First-principles data

Within HSE06 on r2SCAN geometries, an O atom (bonded to 1 In and 2 Ga; 2.80 Å from the defect) at an O vacancy holding one H (charge +1; as H on metal; the missing O was bonded to 2 Ga and 1 Zn; nearest metals Ga at 1.7 Å, Zn at 2.2 Å, Ga at 2.2 Å, Zn at 2.8 Å and Ga at 3.2 Å) in a-InGaZnO (In:Ga:Zn = 2:3:1) (remark: such values missed their lab check; a learned potential made the glass; includes a lasting rearrangement of the glass; the sign means little, as η is near 1) is found to have a C_Q(¹⁷O) of -4.31 MHz. An O atom (bonded to 1 In and 2 Ga at 1.87 to 2.18 Å) in a-InGaO (In:Ga = 1:2) (pristine, quenched model 5) was studied in r2SCAN with semicore states (remark: such values missed their lab check; a learned potential made the glass), where its C_Q(¹⁷O) equals 4.91 MHz. Within LAK on r2SCAN geometries, an O atom (bonded to 3 Ga; 3.70 Å from the defect) at interstitial H (charge +1; as a hydroxyl; nearest metals Ga at 2.5 Å, Ga at 2.6 Å, Ga at 2.6 Å, Ga at 2.7 Å and Ga at 3.3 Å) in a-GaZnO (Ga:Zn = 5:1) (remark: such values missed their lab check; a learned potential made the glass; includes a lasting rearrangement of the glass) is found to have a C_Q(¹⁷O) of 4.68 MHz. Within HSE06 on r2SCAN geometries, an O atom (bonded to 3 In; 3.92 Å from the defect) at interstitial H (charge +1; as a hydroxyl; nearest metals In at 2.6 Å, In at 2.6 Å, In at 2.9 Å, In at 3.4 Å and In at 3.5 Å) in amorphous In-Zn oxide (In:Zn = 2:1) (remark: such values missed their lab check; a learned potential made the glass) is found to have a C_Q(¹⁷O) of 4.49 MHz. Within r2SCAN meta-GGA, an O atom (bonded to 2 Ga and 2 Zn; 3.12 Å from the defect) (the higher in coupling of 2 such) at an O vacancy holding two H (charge 0; as two H on metals; the missing O was bonded to 2 Ga and 1 Zn; nearest metals Ga at 1.8 Å, Ga at 1.9 Å, Zn at 2.4 Å, Zn at 2.6 Å and Ga at 3.4 Å) in a-GaZnO (Ga:Zn = 1:1) (remark: such values missed their lab check; a learned potential made the glass; includes a lasting rearrangement of the glass) is found to have a C_Q(¹⁷O) of 3.43 MHz and an asymmetry parameter η of the electric field gradient tensor of 0.79. An O atom (bonded to 3 In and 1 Ga; to 2 In and 1 Ga without the defect; 2.55 Å from the defect) at interstitial H (charge -1; as H on metal; nearest metals In at 1.7 Å, Ga at 2.6 Å, In at 2.8 Å, In at 3.0 Å and In at 3.4 Å) in a-InGaO (In:Ga = 2:1) was studied in HSE06 on r2SCAN geometries (remark: such values missed their lab check; a learned potential made the glass; usually not the lowest form at this charge; includes a lasting rearrangement of the glass), where its C_Q(¹⁷O) equals 4.74 MHz. Within r2SCAN meta-GGA, an O atom (bonded to 2 Ga and 1 Zn; 1.66 Å from the defect) at interstitial H (charge -1; as a hydroxyl; nearest metals Ga at 2.4 Å, Ga at 2.4 Å, Ga at 2.7 Å, Zn at 2.8 Å and Ga at 3.1 Å) in a-GaZnO (Ga:Zn = 2:1) (remark: such values missed their lab check; a learned potential made the glass; metals trap two of the electrons; includes a lasting rearrangement of the glass; the sign means little, as η is near 1) is found to have a C_Q(¹⁷O) of 3.83 MHz and an asymmetry parameter η of the electric field gradient tensor of 0.91. An O atom (bonded to 3 In and 1 Zn; 2.97 Å from the defect) at an O vacancy holding one H (charge +1; as H on metal; the missing O was bonded to 3 In; nearest metals In at 1.9 Å, In at 2.3 Å, In at 2.6 Å, Zn at 3.3 Å and Zn at 3.3 Å) in a-InZnO (In:Zn = 1:1) was studied in LAK on r2SCAN geometries (remark: such values missed their lab check; a learned potential made the glass; includes a lasting rearrangement of the glass), where its C_Q(¹⁷O) equals 1.33 MHz.